Computed values

compound	symmetry	system	functional	result
Sr2CoOsO6	I4/m	neutral antisite Co on the Os sublattice (Co_Os), 40-atom simulation cell	BEEF-vdW	density of states within about 0.4 eV of the Fermi level 0.643 states/eV per atom; spin polarisation near the Fermi level -10.14 %; net spin moment of the cell 18 μB; largest spin moment on one atom 2.575 μB
Sn4PtS8Se2	Cm	sheet, 1 layer	r²SCAN+D3(BJ)-ATM	ionization energy 6.4 eV
hexagonal zinc telluride	P6_3mc	Ta-on-Zn substitution (Ta_Zn), on 1 of 18 sublattice sites	DSH	net spin moment of the cell 3 μB; largest spin moment on one atom 1.650 μB
Ru2OsP12	P1	-	PET-OMAD-S (machine-learned potential)	shear modulus (Hill average) 94.30 GPa; Young's modulus (Hill average) 234.9 GPa; highest zone-centre vibration of the computed cell 520.1 cm⁻¹; energy of mixing from OsP4 and RuP4 in the P-1 structure 0.077 meV/atom; Poisson's ratio (Hill average) 0.245; longitudinal speed of sound in a polycrystal 7.124 km/s